With HSE, we obtain for TaCu2Al (P4/mmm) a calculated band gap of 0.0 eV. With SevenNet-l3i5 (machine-learned potential), we obtain for Zr5Se4 (I4/m) a bulk modulus of 69 GPa. With DD-r2SCANH, we obtain for Ca3PClBr2 (P4/mmm) a calculated band gap of 3.2 eV. With GGA-PBEsol, we obtain for Ta3Y2S6 (R32) (constrained to the Ta3In2S6 lattice) a mean distance to the nearest neighbour of 2.600 Å and a mean distance from the Y site to its 9 nearest neighbours of 3.116 Å. Calculations on SrAuAs (P-6m2) (-1.2% biaxial strain parallel to (0001)) with HSE03+SOC yield a volume of 25 Å³/atom. With r²SCAN, we obtain for In3B3As4Sb2 (P3m1) a density of 5.642 g/cm³, a mean distance to the nearest neighbour of 2.350 Å, a lattice constant a of 3.944 Å, a lattice constant c of 20.11 Å and a mean distance from the In site to its 4 nearest neighbours of 2.603 Å. With r²SCAN, we obtain for CaMn3SiGe3O12 (R-3) (remark: not the ground state) a largest spin moment on one atom of 4.354 μB. With GGA-PBEsol, we obtain for Sn4Zn2Se5Te (P3m1) (constrained to the Hg4Zn2Se5Te lattice) a density of states within about 0.4 eV of the Fermi level of 0.280 states/eV per atom.